Computed values

Compound & Symmetry & System & Functional & Remark & Surface energy [J/m²] \\
\hline
BaTa2O6 & C2/m & (010) surface, 7.8 Å film & SG4 & doubtful: it includes the strain energy of another functional's geometry & 0.70 \\
Sc3Ru2Co & Cmmm & (010) surface, 13.3 Å film & DFT-PBEsol & - & 2.15 \\
orthorhombic SrCuO2 (100) surface & - & d_slab = 7.2 Å & r²SCAN+D3(BJ)-ATM & - & 1.16 \\
LuAgTe2 & P-421m & (100) surface, 6.9 Å film & PET-OMAD-S+D3(BJ) (machine-learned potential) & - & 0.79 \\
monoclinic Cu2 Pd1 Sc8 (110) surface & C2/m & d_slab = 4.5 Å & DFT-HSE06 & doubtful: it includes the strain energy of another functional's geometry & 1.40 \\
orthorhombic Ba1 Cd2 (110) surface & Imma & d_slab = 4.4 Å & PET-MAD-S 1.6 (machine-learned potential) & - & 0.63 \\
monoclinic Rh1 Sc4 Zr1 (110) surface & C2/m & d_slab = 9.4 Å & BEEF-vdW & doubtful: it includes the strain energy of another functional's geometry & 1.52 \\
cubic Co1 Mo1 Ta1 Ti1 (110) surface & F-43m & d_slab = 6.5 Å & N12 & doubtful: it includes the strain energy of another functional's geometry & 2.79 \\